Calculated properties

monoclinic germanium disulfide (GeS₂) (P2₁/c, No. 14) by HSE06+D3 → average distance from S to its 2 nearest neighbors 2.219 Å